non-crystalline In–Ga–Zn oxide with [In]:[Ga]:[Zn] = 1:1:2, Zn atom (bonded to 4 O; 3.20 Å from the defect) at interstitial H (charge -1; as H on metal; nearest metals Zn at 1.8 Å, Zn at 1.8 Å, Zn at 2.5 Å, Zn at 2.7 Å and In at 3.0 Å) / r2SCAN (remark: not checked against measurements; a learned potential made the glass; usually not the lowest form at this charge; without the cell's charged background, about 0.2 eV higher per unit of positive charge; with the core hole its sign may differ) / initial-state Zn 1s core-level shift (CLS) from the mean Zn binding energy in the defect-free film 0.15 eV / initial-state chemical shift of the Zn 1s XPS binding energy from the same atom's defect-free value -0.05 eV
fluorinated w-ZnO(0001) bearing 5.6 bridging F per nm², etch step *ZnF2 + *O + HF(g) + HF(g) → *ZnF2-F + *O-H + HF(g), where F is shared with Zn and Zn (HF splitting its H-F bond over ZnF2 and O, with a second HF as the proton's relay), 1.08 nm² slab model / r²SCAN+rVV10 (remark: not checked against measurements; a barrierless path may exist; a higher saddle may lie on the way; other bonds change too; the polar slab has an unscreened field; the saddle covers only a later part of the step) / maximum energy increase from any state to any later state along the reaction path, counting desorption 1.11 eV
hydrolysis of the Ge–O bond of Ge(OH)F₂-OSiH₃ (a cluster model of SiGe oxide) in aqueous solution, 3 additional explicit water molecules, pure water, associative mechanism / r²SCAN-D4/SMD//B3LYP-D4 (remark: this method missed its lab check; no saddle was found, so a constrained structure stands in for it; in ωB97M-V/SMD it lies below a neighboring minimum, so is no barrier from that side) / Gibbs energy of activation Δ‡G for TS1 measured from the isolated reactants (formation of the Ge-O bond, 25 °C) 11.6 kJ/mol
WSi2 (I4/mmm), C migration by the interstitial mechanism, in the slowest direction, along [001] / PBEsol + harmonic transition-state theory on rescaled r²SCAN geometries and vibrations (remark: not checked against measurements; most of the impurity would be trapped at vacancies, so a measured diffusivity would be lower) / log₁₀ D (D in m²/s) at 100 °C -19.8 / log₁₀ D (D in m²/s) at 400 °C -13.8 / log₁₀ D (D in m²/s) at 800 °C -11.2 / effective activation energy of diffusivity, −kB d(ln D)/d(1/T), at 400 °C 0.99 eV / log₁₀[D₀/(m² s⁻¹)] at 400 °C -6.4
the reaction Ru(PhEt)(chd)* → Ru(chd)* + PhEt* on Ru(10-15) precovered with 5.9 O per nm², 1.69 nm² cell, PhEt: ethylbenzene, chd: 1,3-cyclohexadiene / RPBE//rev-vdW-DF2 (remark: the layer rearranges into a higher form than its reference, and a lower one may exist; the search may have missed a lower arrangement of the layer; the top lies below the separated reactants or products) / transition-state energy relative to the gas-phase reactant -0.09 eV
beta-silicon nitride, complex formed by magnesium substituting for silicon and titanium substituting for silicon (Mg_Si–Ti_Si), in the q = -2 charge state / r2SCAN / net atomic charge from Bader analysis for one Si atom 4.1 Å from the center of the defect 3.08 e / net atomic charge from Bader analysis for one N atom 4.4 Å from the center of the defect -2.32 e
gallium zinc oxide (amorphous, 2 Ga per 1 Zn), Ga atom (bonded to 5 O; to 4 O without the defect; 2.98 Å from the defect) at interstitial H (charge -1; as a hydroxyl; nearest metals Ga at 2.4 Å, Ga at 2.4 Å, Ga at 2.6 Å, Ga at 2.9 Å and Ga at 3.0 Å) / r2SCAN (remark: such values missed their lab check; a learned potential made the glass; metals trap two of the electrons; includes a lasting rearrangement of the glass) / ⁷¹Ga NMR quadrupolar coupling parameter C_Q -20.0 MHz / asymmetry parameter η of the electric field gradient tensor 0.26
monoclinic hafnium dioxide, complex formed by interstitial hydrogen and interstitial oxygen (Hᵢ–Oᵢ), net spin moment: 1 μB for charge -2, 0 μB for charge -3, metastable defect configuration for charge -2 / HISS + one-dimensional multiphonon theory with HSE06 coupling (remark: one charge is never the lowest (negative U); the pair isn't bound at some charges; the host also self-traps holes; from an extrapolated curve; other routes probably dominate; such values missed their lab check badly, and real capture can be far faster) / hole capture cross-section σp at room temperature via direct multiphonon emission, defect charge q = -3 before capture 5.6e-20 cm²
amorphous In-Ga-Zn oxide (In:Ga:Zn = 2:2:1), O atom (neighbours Ga at 1.81 Å (which has 4 O), Ga at 1.95 Å (5 O), Zn at 2.08 Å (5 O)), defect-free, quenched sample 6, 1 eV broadening, energy scale calibrated to ZnO's measured peak / r²SCAN with a full core hole (remark: not checked against measurements; a learned potential made the glass) / O K-edge absorption intensity at the top of peak 1 of 2 (as a cross section) 1.17 Mb / O K-edge absorption cross section at the 2nd of 2 peaks 0.56 Mb
loss of one H atom from adsorbed C₂H₆ to the Rh(100) surface, leaving C₂H₅* and H* / RPBE//rev-vdW-DF2 (remark: the reactant is unbound in this method, so this means little) / Ea from the adsorbed reactant 0.69 eV
zircon (ZrSiO₄), interstitial hydrogen (Hᵢ), charge 0, spin 1/2, about C1 symmetry, nucleus: O with 1 Si at 1.61 Å and 2 Zr at 2.21 to 2.22 Å, 2.22 Å from the atom with the most spin / PBEsol on HSE06 geometries (remark: this charge is never the stable one; the sign means little, as η is near 1) / CQ(¹⁷O) -2.39 MHz
indium gallium oxide (amorphous, 2 In per 1 Ga), O atom (neighbours Ga at 2.00 Å (which has 6 O), In at 2.09 Å (6 O), In at 2.14 Å (6 O), In at 2.24 Å (6 O)), quenched structure 3, no defects, broadening of 1 eV, energy axis shifted so the ZnO peak matches experiment / LAK with a full core hole on r²SCAN geometries (remark: not checked against measurements; a learned potential made the glass) / O K-edge absorption intensity at the top of peak 1 of 2 (as a cross section) 0.89 Mb / O K-edge absorption cross section at the 2nd of 2 peaks 0.83 Mb
the aqueous cleavage of the Si-O bond of Si(OSiH3)3-OH (a cluster model of SiO2) by NH2O⁻, 3 further explicit waters, etchant at 1 mol/L, associative path / ωB97M-V/SMD//B3LYP-D4 (remark: this method missed its lab check) / ΔGRC relative to isolated reactants (T = 25 °C) -30.9 kJ/mol / G(TS1) − G(separated reactants) for Si–O bond formation with H transfer at 25 °C 11.8 kJ/mol / G(adduct intermediate) − G(separated reactants) at 25 °C -12.4 kJ/mol / free energy of the second transition state (Si–O bond breaking) relative to the isolated reactants at 25 °C 52.4 kJ/mol / product-complex free energy at 25 °C, referenced to the free reactants 35.6 kJ/mol
thermal atomic layer deposition of Mo on Mo(110) from Mo(C₆H₆)(CO)₃ and H₂O, with Mo(C₆H₆)(CO)₃ dosed first, doses: 10 Pa for 2 s then 100 Pa for 10 s, with 5 s purges / a mean-field microkinetic model on rev-vdW-DF2 (worse than guessing on published processes) (remark: this model missed its lab check; the model has no sink for the precursor's carbon, so any that stays limits growth; saturation is unsure, as dense layers rebuild the surface; no growth of Mo, with solid MoC favoured; that may be false, as this functional puts deposition too far uphill; not yet steady) / net Mo GPC at 300 °C 0.14 atoms/nm²
single O₂ molecule in an interstitial position in amorphous 3:1 In-Ga oxide / HISS (remark: a learned potential made the glass; not checked against measurements, and a related check on crystals missed) / standard deviation of the (0/-2) charge transition level across sites adjacent to voids 0.26 eV / standard deviation of the (0/-1) charge transition level across sites adjacent to voids 0.53 eV / standard deviation of the (-1/-2) charge transition level across sites adjacent to voids 0.22 eV
H₃PO₄-induced Si–O bond scission in Si(CH₃)(OH)₂–OSiH₃ (low-k OSG cluster model) in water, +1 explicit H2O, [etchant] = 1 M, associative route / LC-ωPBE-D3(BJ)/SMD//B3LYP-D4 (remark: this method missed its lab check) / ΔGRC relative to isolated reactants (T = 25 °C) 12.8 kJ/mol / G(TS1) − G(separated reactants) for Si–O bond formation with H transfer at 25 °C 91.4 kJ/mol / G(adduct intermediate) − G(separated reactants) at 25 °C 60.1 kJ/mol / free energy of the second transition state (Si–O bond breaking) relative to the isolated reactants at 25 °C 63.7 kJ/mol / product-complex free energy at 25 °C, referenced to the free reactants 17.3 kJ/mol
hydrogen-terminated diamond(100) (2×1), a single H on every dimer atom, after 2.0 HCl per nm² have adsorbed, A = 1.01 nm² per surface cell / HSE06//r²SCAN+rVV10 (remark: a rebuilt layer, which a real surface needn't reach; r2SCAN+rVV10 missed its lab check on level shifts) / vacuum level offset between the modified and unmodified surfaces (modified minus unmodified), referenced to the bulk-like region of the slab 0.72 eV
tetragonal ordered Ga₀.₅Al₀.₅Sb (No. 115), interstitial oxygen (Oᵢ), ordered phase of the alloy / r²SCAN+rVV10 with HSE06 band edges (remark: a lower state may be missing) / upper limit of the stable charge-state range 0.00 e / minimum stable charge q_min -2 e
c-BN:Cd (F-43m) with Cd_B on 1.56% of B sites, 1.3×10²¹ cm⁻³, periodically doped with neutral impurities, r2SCAN cell parameters from before doping, excluding SOC / LAK on r²SCAN geometries (remark: not checked against measurements) / unfolded valence-band group velocity relative to the undoped host at the one-hole-per-dopant Fermi level 0.87 / Bloch character retained by the unfolded valence band at the energy to which one hole per dopant would empty it 77 % / fraction of valence-band states on Cd at the Fermi energy set by one hole per dopant 2.0 % / undoped-host share of the valence band on the replaced atom at the Fermi level for one hole per dopant 0.3 %
ordered Hf₀.₅Zr₀.₅O₂ (No. 7), silver substituting for hafnium (Ag_Hf), polar orthorhombic phase, Hf and Zr in alternate (001) planes, charge 0, spin 1/2, about C1 symmetry, nucleus: Hf with 7 O at 2.09 to 2.25 Å, 3.79 Å from the atom with the most spin / r²SCAN on HSE06 geometries (remark: hardly checked against measurements for such a metal; the isotropic part lacks core polarization) / isotropic component of the ¹⁷⁷Hf hyperfine tensor -9.29 MHz / dipolar ¹⁷⁷Hf hyperfine coupling constant T (A∥ = a_iso + 2T) 0.81 MHz
amorphous Hf0.5Zr0.5O2 on amorphous SiO2, O atom (bonded to 1 Si at 1.60 Å and 1 Hf at 2.00 Å with an angle of 101°; 2.3 Å from the defect's centre; 1.4 Å into the amorphous SiO2 from the interface) at interstitial H (charge -1; 2.5 Å into the amorphous SiO2 from the interface) in a stack / PBEsol ΔSCF on HSE06 geometries (remark: atoms' shifts narrowly missed their lab check; one small model of the interface; includes this model's interface dipole) / O 1s XPS peak shift toward higher binding energy from the average position inside the amorphous Hf₀.₅Zr₀.₅O₂ before the defect is introduced -0.09 eV / O 1s initial-state shift with respect to the average binding energy in the interior of the amorphous Hf₀.₅Zr₀.₅O₂ without the defect -1.00 eV / final-state contribution to the O 1s core-level shift relative to the mean line inside defect-free amorphous Hf₀.₅Zr₀.₅O₂ 0.91 eV
V_S near the a-HfO₂/1L-WS₂ interface, 1.5 Å into the monolayer WS2 from interface 2, total charge +1, reaction: H in the S vacancy → the vacancy + H on a nearby anion / HSE06+D3(BJ) (remark: one path at one site in one model; the products have a lower arrangement; not checked against measurements) / activation energy of the reverse reaction 2.58 eV / ΔE_rxn -0.69 eV
Al(CH₃)₂Cl adsorbed on the Cl-precovered (7.5 nm⁻²), Al/Ni-terminated NiAl(110) surface, lateral cell area: 0.94 nm² / r²SCAN+rVV10//rev-vdW-DF2 (remark: the same calculation in rev-vdW-DF2 missed its lab check on clean surfaces; the layer rearranges into a higher form than its reference, and a lower one may exist; an adsorbed state may be short-lived) / adsorbate binding energy (negative = attractive) -0.36 eV / shift in adsorption energy vs. the clean surface (positive if weaker) 0.92 eV
(101) face of α-cristobalite (SiO₂) bearing 4.9 single silanols (≡Si–OH) per square nanometre, reaction Ge-O-H* + ZnEt2 → Ge-O-ZnEt* + C2H6 (next cycle's ligand exchange; following O-H* + GeCl4 → O-GeCl3* + HCl and then O-GeCl3* + H2O → O-GeCl2(OH)* + HCl and then O-GeCl2(OH)* + H2O → O-GeCl(OH)2* + HCl and then O-GeCl(OH)2* + H2O → O-Ge(OH)3* + HCl; the grafted Ge is bonded to one O of the surface), lateral cell size 1.63 nm² / RPBE//r²SCAN+rVV10 (remark: not checked against measurements) / ΔE_ads of the pre-reaction complex (negative when bound) 0.51 eV / net energy change from isolated reactants to isolated products at the most favorable site examined -0.80 eV
beta-gallia (No. 12), selenium substituting for oxygen (Se_O), at the O site with 4 Ga neighbors (average distance 2.01 Å), spin moment 1 μB in the +5 charge state and 0 μB in the +4 charge state / r2SCAN (remark: it has rearranged away from the named sites; one charge is never the lowest (negative U); an unsure charge correction; one charge would lose its carrier to a band; from an extrapolated curve; such values missed their lab check) / relaxation energy in charge state +5, from the equilibrium geometry of charge state +4 1.05 eV / Huang–Rhys factor in charge state +5, starting from the geometry of charge state +4 31
bond scission in HCOOH* to give HCO* and OH* on Ir(111) with a pre-existing CH₂CHCH₂ adlayer of density 2.9 nm⁻², lateral cell area: 1.03 nm² / harmonic transition-state theory on RPBE//rev-vdW-DF2 (remark: the reactant is unbound in this method, so this means little) / log10 of the forward rate coefficient in s⁻¹ at 200 °C 3.2 / log10 of the forward rate coefficient in s⁻¹ at 300 °C 4.7 / log10 of the forward rate coefficient in s⁻¹ at 400 °C 5.7
aqueous cleavage of the Si-Sb bond of SiF3-SbH2 (a cluster model of antimony-doped silicon) by water, 3 additional explicit water molecules, pure water, associative mechanism / B3LYP-D4/C-PCM (remark: this method missed its lab check) / rise in G at 25 °C evaluated between the same two points as the ωB97M-V barrier 67.8 kJ/mol
clean AlN(101̄0) surface, ordered monolayer of the sulfonic acid C10H5F17O3S (R-SO3H → RSO3* + H*, R = 1H,1H,2H,2H-perfluorodecyl, H* on a surface anion), areal density 2.16 nm⁻², 1-molecule supercell / BEEF-vdW on rev-vdW-DF2 geometries (remark: this kind of calculation missed its lab check; such changes were mostly too negative) / surface-dipole contribution to the work function change on coating (vacuum-level step, no band bending) -0.41 eV
hydroxylated α-Al2O3(0001), with 15.3 bridging OH per nm², reaction O-H* + [Cu(iPr-amd)]2 → O-Cu2(iPr-amd)* + HiPr-amd (first ligand exchange; iPr-amd = N,N'-diisopropylacetamidinato), 1.37 nm² cell / r²SCAN+rVV10 (remark: this method missed its lab check on barriers) / activation energy from the adsorbed state 1.57 eV / ETS − E(separated reactants) -0.10 eV / Ea,rev (from adsorbed products) 0.37 eV / energetic span δE, max(Ej − Ei) with state j after state i, desorption included 1.69 eV
interstitial hydrogen in amorphous gallium tin oxide (Ga:Sn = 1:1), mean over sites, EF = E_CBM, vs. ½H₂ / r2SCAN (remark: a learned potential made the glass; not checked against measurements; some of its traps are shallow in r2SCAN, and may ionise in a larger cell) / energy required to form the defect in charge state -1 0.29 eV
alpha-AlF₃ (011̄2), 6-fold coordinated site, ligand transfer F* + NbCl5 → Cl* + NbFCl4, which hands Cl to a top Al atom (originally bonded to 6 F), A = 1.92 nm² per surface cell / RPBE//r²SCAN+rVV10 (remark: not checked against measurements) / ΔE_ads before reaction (negative if bound) -0.21 eV / energy change of reaction, separated reactants to products after desorption 0.16 eV / energy of the adsorbed products relative to the separated reactants, before desorption -0.11 eV / desorption energy of the gaseous reaction product 0.26 eV
Me-amd adsorbed on Si-terminated NiSi2(111) precovered with 5.2 CH3 per nm², 1.15 nm² cell, Me-amd: N,N'-dimethylacetamidinate / rev-vdW-DF2 / nearest surface Si distance from adsorbate N 1.88 Å / r_max(C–N), adsorbate-internal bonds 1.48 Å / intra-adsorbate C–C bond length 1.51 Å